First-principles data

Formula  Symmetry  Functional  Result
GaZnPdRh  P4mm, tetragonal  r2SCAN meta-GGA  n(Ga 4s) per atom summed over filled states 1.1; normalized first moment of the occupied Ga 4s projected density of states about EF -7.99 eV; n(Ga 4p) per atom summed over filled states 2.3; normalized first moment of the occupied Ga 4p projected density of states about EF -4.59 eV
AgLaAs2  Fmm2, orthorhombic  r2SCAN meta-GGA  maximum ρλ over the transport axes 610 ×10⁻¹⁶ Ω m²
NiPr2O4  I4/mmm, tetragonal  r2SCAN+U  shear modulus 83.2 GPa; tensile modulus 214 GPa; Poisson's ratio ν 0.29; ρ_calc 7.29 g/cm³; bulk modulus −V(∂P/∂V) 167 GPa; universal anisotropy index (5G_V/GR + KV/KR − 6) 0.40
GaZn11Y  C2/m, monoclinic  r2SCAN meta-GGA  CIE L* 87; CIELAB a* -2; b* -2; CIE 1976 a,b chroma 2
MnAsO4  Pnma, orthorhombic  r2SCAN+U  total magnetic moment per atom 0.00 μ_B/atom
Bi2CrZr4  I4/mcm, tetragonal  r2SCAN meta-GGA  magnitude of the Cr quadrupole coupling constant 3.71 MHz; Cr NQR frequency ν_NQR (highest line) 1.86 MHz; zz component of the Bi electric-field-gradient tensor in its principal axis system 30.6 ×10²¹ V/m²; electric field gradient asymmetry η at the bismuth nucleus 0.30; magnitude of the Bi quadrupole coupling constant 312 MHz; Bi NQR frequency ν_NQR (highest line) 51.6 MHz
La6NiRhIn2  P-1  r2SCAN meta-GGA  formation energy per atom -0.46 eV/atom
HfMnBa2Te5  Cmc21, orthorhombic  r2SCAN+rVV10  mean atoms-in-molecules (AIM) charge on Ba 1.40 e; mean atoms-in-molecules (AIM) charge on Mn 0.91 e; mean atoms-in-molecules (AIM) charge on Hf 1.88 e; mean atoms-in-molecules (AIM) charge on Te -1.12 e